rVV10 run on HfZr3Se8 (R-3m), sheet, 3 layers finished: ionization potential (IP) = 5.7 eV
r2SCAN run on Cs2AgAuTe2 (P-6m2), Sr on the Cs site, 1 in 8 finished: cell length a = 4.851 Å, unit cell dimension c = 10.71 Å, average distance from the dopant site to its 12 nearest neighbors = 3.754 Å, relative change in volume per atom = -2.602 %